Simulation summary

When the reaction Si-C + H2 → Si-H + H-C of one molecule with one Si-C bond in hydrogenated amorphous silicon carbide (SiC:H) with 42% H (modelled as Si40C44H60) (at one 1.89 Å bond picked as typical, with the attacked Si bonded to 4 C, and the leaving C to 2 H and 2 Si at angles of 105°, 107° and 115° to the bond) is calculated with r2SCAN+rVV10 (remark: the glass is a bond-switching model), the ΔZPE of the pre-reaction complex (vs. free molecule + bare glass) is 0.08 eV and the ΔE_ZPE for the reaction (starting from the free gas and the empty glass) is 0.27 eV.

When the reaction Mg(Me2amd)* + H(Me2amd)(g) → Mg(Me2amd)2* + H* (on O) (Me2amd = N,N'-dimethylacetamidinate) at a top Mg atom (originally bonded to 5 O) on clean MgO(100) (simulation cell with a 1.41 nm² cross-section parallel to the surface) is calculated with HSE06-D3(BJ)//r2SCAN+rVV10 (remark: not checked against measurements; a state may be metastable), the ΔE_uptake of the ligand is -0.32 eV.

When cleavage of the MoFCl₂–F bond in gas-phase MoF₂Cl₂ is calculated with CCSD(T)//ωB97X-D3(BJ) (remark: not checked against measurements), the bond dissociation energy at 0 K is 4.55 eV.

We ran r2SCAN on a Zn atom (neighbours O at 1.94, 1.99 and 2.01 Å; H at 1.67 Å; nearest metal Zn at 2.76 Å; 1.67 Å from the defect) at interstitial H (charge -1; as H on metal; nearest metals Zn at 1.7 Å, Zn at 1.7 Å, In at 2.8 Å, Ga at 3.0 Å and Zn at 3.4 Å) in amorphous In-Ga-Zn oxide (In:Ga:Zn = 1:1:4) (remark: not checked against measurements; a learned potential made the glass; usually not the lowest form at this charge; without the cell's charged background, about 0.2 eV higher per unit of positive charge; with the core hole its sign may differ) and found that its Zn 1s binding energy shift in the initial-state approximation, relative to the Zn mean in the pristine film is 0.30 eV and its defect-induced initial-state shift in the Zn 1s binding energy of the same atom is 0.57 eV.

We ran r2SCAN+rVV10 on polar orthorhombic (Pca21) HfO2 with Ga on 12.5% of the cation sites and Ta on 12.5% of the cation sites (stress-free, one quasi-random Hf24Ga4Ta4O64 cell, uniform polarization reversal through the tetragonal structure) (remark: the tetragonal structure is distorted) and found that its volume per cation site (TS) is 33.11 Å³ and its computed band-gap energy (at the transition state) is 4.29 eV.

When the aqueous reaction in which H₂O₂ oxidizes SiF₃-H at its Si–H bond (3 additional explicit water molecules, 1 M etchant, stepwise oxidation) is calculated with ωB97M-V/SMD//B3LYP-D4 (remark: this method missed its lab check; no saddle was found, so a constrained structure stands in for it; in ωB97M-V/SMD it lies below a neighboring minimum, so is no barrier from that side), the free energy of TS1 (Si–O formation with H transfer) relative to the isolated reactants at 25 °C is 24.8 kJ/mol.

We ran scalar-relativistic ωB97M-V on a neutral Si atom interacting with a neutral S atom in vacuum (lowest-energy state found, with respect to the isolated atoms) (remark: not checked against measurements) and found that its two-body interaction energy at 1.5 Å separation is -0.618 eV and its two-body interaction energy at 1.6 Å separation is -3.598 eV.

We ran HSE06 on r2SCAN geometries on In_Si at the C-core 90° Shockley partial in the basal plane of SiC (P6₃mc) (4H polytype, Burgers vector 1/3⟨1-100⟩, line along ⟨11-20⟩, glide plane (0001), core structure: glide set, with the double-period reconstruction, one defect per 12.3 Å of line) (remark: the same calculation in r2SCAN missed its lab check in Si) and found that its binding energy to the dislocation (positive = attractive) at a Fermi level 0.49 eV above the VBM is 1.36 eV and its binding energy to the dislocation (positive = attractive) at a Fermi level 2.91 eV above the VBM is 1.14 eV.

We ran DD-PBE0 on HSE06 geometries on a B-for-Si substitution next to H at an interstitial site in α-quartz SiO₂ (charge +1, spin 1/2, about C1 symmetry, nucleus: Si with 4 O at 1.60 to 1.65 Å, 3.39 Å from the atom with the most spin) (remark: HSE06, which gave the structure, may spread the hole too far; the isotropic part lacks core polarization) and found that its ²⁹Si a_iso is 9.69 MHz and its A_dip(²⁹Si) (A∥ = A_iso + 2A_dip) is -0.34 MHz.

We ran PBEsol on r2SCAN geometries on Ir-site Pd at the (111) ISF in Ir (Fm3̄m) (remark: not checked against measurements) and found that its ΔE_seg (site adjacent to the fault plane, nearest position, negative = segregation favored) is -0.123 eV.

When the reaction Ni(PMe3)* + 2 Cl* → Ni vacancy + NiCl2(PMe3)(g) at a top Ni atom (originally bonded to 5 Cl) on NiCl2(10-14) (1.44 nm² cell) is calculated with ωB97M-V//r2SCAN+rVV10 (remark: not checked against measurements; a structure isn't fully relaxed; another spin state is close in energy), the desorption energy of the volatile etch product is 3.67 eV.

When RuO4 adsorbed on bare Si(100), with buckled dimers (p(2×2)) (coverage 0.85 per nm², reacted: 4 of its O on 1 Si, inserted into a surface bond, and in the surface 1 Si-Si bond opened) is calculated with r2SCAN+rVV10, the shortest bond length between an O atom of the adsorbate and an Si atom of the surface is 1.60 angstrom.

When AlN (wurtzite), Mg content 16.7% and Hf content 16.7% of cation sites (cell and ions relaxed to zero stress, single Al₃₂Mg₈Hf₈N₄₈ SQS cell) is calculated with LDA, the static dielectric constant perpendicular to c at fixed strain is 9.29 and the static k value along c at fixed strain is 12.61.

We ran rev-vdW-DF2 on N substituting for one Ir atom at a depth of 0.6 Å in Si-terminated IrSi(011) (lattice constants ordered b < a < c, nitrogen displaced from the site upon relaxation) and found that its vertical offset of N above the highest atoms of the clean substrate is -1.09 angstrom, its deviation of the nitrogen atom from the regular lattice position is 1.10 angstrom, its distance from the nitrogen atom to its nearest silicon neighbor is 1.80 angstrom, its distance from the nitrogen atom to its nearest iridium neighbor is 2.24 angstrom, its Bader charge of the nitrogen atom is -1.98 e and its maximum host-atom displacement is 0.49 angstrom.

When the transition state in the aqueous cleavage of the Ge-H bond of Ge(GeH3)3-H (a cluster model of germanium) by F⁻ (3 further explicit waters, etchant at 1 mol/L, direct path with no adduct; at this point: Ge-F forms, Ge-H breaks and H transfer) is calculated with B3LYP-D4/C-PCM, the Ge–H(leaving group) distance is 2.111 angstrom, the abs(ν_imag) is 510 1/cm, the r(Ge–F, forming) is 1.914 angstrom and the attack angle relative to the bond to the leaving group is 177 deg.

We ran r2SCAN + defect scattering theory on W on Al's site in Al3Ti (I4/mmm) (the 2b Al site, D022 structure) (remark: not checked against measurements) and found that its Tr(Δρ_0)/(3c) (c → 0) is 14.6 μΩ cm per at.%, its residual resistivity increase per at.% of defects along [100], dilute limit is 11.9 μΩ cm per at.% and its dilute-limit defect resistivity per at.% for current along c is 20.2 μΩ cm per at.%.

When SiMe3(NHSiMe3) adsorbed on hydroxylated wurtzite ZnO(10-10), with 3.0 terminal OH, 3.0 bridging OH and 3.0 H2O per nm² (molecular adsorption, coverage 0.75 nm⁻²) is calculated with r2SCAN+rVV10, the closest H···N hydrogen-bonding contact, surface O-H as donor is 1.90 angstrom, the largest-magnitude change in Si-N bond length on adsorption (signed) is 0.013 angstrom and the largest-magnitude change in N-H bond length on adsorption (signed) is 0.011 angstrom.

When a shorted capacitor of wurtzite Al0.67Sc0.33N (0001) on Pt(111) and under Ti-ended TiN(111) (8 cation planes thick, ordered alloy with zigzag chains of the rarer cation, fcc Pt and rock-salt TiN strained to fit the film, abrupt single-domain model, polarized away from the top interface, at the interface that the polarization points toward) is calculated with r2SCAN+rVV10 (remark: not checked against measurements; the top electrode is strained by up to 5.6%), the N_contacts/A for Al(film)–Pt(electrode) is 7.2 per nm², the closest Al(film)···Pt(electrode) contact is 2.51 angstrom, the mean contact distance between the film's aluminum and the electrode's platinum atoms is 2.53 angstrom, the N_contacts/A for Sc(film)–Pt(electrode) is 14.5 per nm², the closest Sc(film)···Pt(electrode) contact is 2.69 angstrom and the mean contact distance between the film's scandium and the electrode's platinum atoms is 3.11 angstrom.

When interstitial O₂ in a-InGaZnO with In:Ga:Zn = 10:1:1 (located by a void, where at net charge 0 it sits as triplet molecular O₂, one end forming a 2.64 Å In–O bond and the other O free of metal bonds) is calculated with HSE06 (relaxed in HSE06) (remark: a learned potential made the glass; not checked against measurements, and a related check on crystals missed; one site in one model), the charge-state transition level (0/1-) under the CBM is 0.50 eV.

We ran r2SCAN on an O atom (bonded to 1 In, 2 Ga and 1 Zn; 3.45 Å from the defect) at an O vacancy holding two H (charge +2; as one H on metal and a hydroxyl; the missing O was bonded to 2 In, 1 Ga and 1 Zn; nearest metals Ga at 2.0 Å, In at 2.2 Å, Zn at 2.5 Å, In at 2.5 Å and Zn at 3.2 Å) in amorphous InGaZnO₄ (a-InGaZnO₄) (remark: not checked against measurements; a learned potential made the glass; without the cell's charged background, about 0.2 eV higher per unit of positive charge; with the core hole its sign may differ) and found that its O 1s binding energy shift in the initial-state approximation, relative to the O mean in the pristine film is 0.31 eV and its defect-induced initial-state shift in the O 1s binding energy of the same atom is 0.43 eV.

We ran RPBE on r2SCAN+rVV10 geometries on single Cr atom on freestanding 1H-WSe₂ monolayer with an Se divacancy formed by removing the top and bottom Se atoms of one column (remark: the same calculation in r2SCAN+rVV10 missed its lab check) and found that its E_bind at the most favourable binding site, free-atom reference, positive when bound is 1.77 eV and its energy at the global minimum site vs. adatom on the pristine sheet is -1.36 eV.

We ran ωB97X-D3(BJ) on gaseous MoCl4(NEt2)⁻ (triplet, anion of: tetrachloro(diethylamido)molybdenum) and found that its Hirshfeld charge of the molybdenum atom is 0.56 e, its Hirshfeld q_min(Cl) is -0.36 e, its most positive Cl net atomic charge by Hirshfeld partitioning is -0.33 e, its total Hirshfeld charge of the N(C2H5)2 fragment is -0.19 e, its Mo Hirshfeld spin population is 1.68 and its lowest Hirshfeld spin population on a single Cl atom is 0.06.

When RuCp2 adsorbed on bare rutile SnO2(110) (molecular adsorption, coverage 0.78 nm⁻²) is calculated with r2SCAN+rVV10 (remark: not checked against measurements; depends on the slab's thickness), the ΔE_ads (negative means binding) is -1.30 eV.

When Rh(hfac)(CO) adsorbed on Rh(211) (hfac: hexafluoroacetylacetonate) is calculated with optB88-vdW//rev-vdW-DF2 (remark: the same calculation in rev-vdW-DF2 missed its lab check), the formation energy relative to Rh(s), CH₄(g), H₂O(g), HF(g) and H₂(g) is 8.66 eV.

We ran harmonic transition-state theory on rev-vdW-DF2 on the conversion of surface-bound SiCl₃N(C(CH₃)(NCH(CH₃)₂))(CH(CH₃)₂) to surface-bound SiCl₂N(C(CH₃)(NCH(CH₃)₂))(CH(CH₃)₂) plus one chlorine adatom on the cobalt/silicon-terminated (100) face of CoSi (remark: this method missed its lab check on barriers) and found that its log10(k_rev/s⁻¹) at 300 °C, per site at unit coverages is -6.2 and its reactive sticking coefficient at 300 °C (log10) is -2.6.

We ran rev-vdW-DF2 on a 3-atom tantalum nucleus on the clean InP(110) surface (energetically lowest form found, including reactive binding to the surface) (remark: the same calculation in r2SCAN+rVV10 missed its lab check; may include a change of the surface itself; an atom lies within the surface; it reacts with the surface, and a lower structure may well be missing) and found that its island binding energy per atom with respect to well-separated adatoms (> 0 if bound) is 1.58 eV, its energy per atom relative to the bulk metal is 0.67 eV and its E_b/n relative to isolated gas-phase atoms (positive = bound) is 7.58 eV.

We ran r2SCAN+rVV10 + SOC on a vacancy of Se beside a vacancy of Se in the same plane in free-standing monolayer SnSe (puckered) (remark: an unsure charge correction; such values missed their lab check) and found that its charge-state transition level (2+/1+) referenced to the VBM is 0.17 eV, its charge-state transition level (2+/1+) under the CBM is 1.13 eV, its ε(+2/+1) − E_vac is -4.47 eV, its charge-state transition level (0/2-) referenced to the VBM is 0.97 eV, its charge-state transition level (0/2-) under the CBM is 0.33 eV and its ε(0/-2) − E_vac is -3.68 eV.

When the loss of OH from AlCl(OH)₂ to give AlCl(OH) in the gas phase is calculated with CCSD(T)//ωB97X-D3(BJ) (remark: not checked against measurements), the bond dissociation energy at 0 K is 5.52 eV.

We ran HSE06 on near-interfacial H_i defect in an a-Al₂O₃/a-InGa₃Zn₂O₈ stack (depth of 5.5 Å in amorphous InGa₃Zn₂O₈ from interface 2, 1 O neighbor(s) in charge state +1, 2 Ga neighbor(s) in charge state -1) (remark: one site in one model) and found that its total spin magnetic moment (q = +1) is 0.00 μ_B, its d_min of the H atom (bond to O, q = +1) is 0.986 angstrom and its IAO partial charge on H (charge state +1) is 0.36 e.

When the gas-phase reaction CoCp(CO)2 + Si(CH3)(OSiH3)3 → Co(CH3)(CO)2 + Si(OSiH3)3(cyclo[CHCHCHCHCH]) (second reactant: a molecular model of a methyl; surface modeled: a low-k organosilicate) is calculated with ωB97X-D3(BJ), the ΔS_TS (298 K, 1 bar, singlet, step 1 of 2, vs. separated reactants) is -218.7 J/(mol K) and the ZPE(TS) − ΣZPE(separated reactants) for step 1 of 2 on the singlet path is 2.5 kJ/mol.

When the gas-phase reaction Mo(MeCp)(CO)2(NO) + H2 → MoH(CO)2(NO) + MeCpH is calculated with r2SCAN-D4//PBE0-D3(BJ) (remark: not checked against measurements), the enthalpy of reaction at 298 K is 308.0 kJ/mol.

When an ordered monolayer of the phosphonic acid C6H6F9O3P (R-PO(OH)2 → RPO3H* + ½ H2, R = 1H,1H,2H,2H-perfluorohexyl) on bare W(110) surface (1-molecule cell, 2.83 molecules/nm²) is calculated with rev-vdW-DF2 (remark: this kind of calculation missed its lab check; such tilts were far too large), the tilt angle of the tails relative to the surface normal is 55 deg.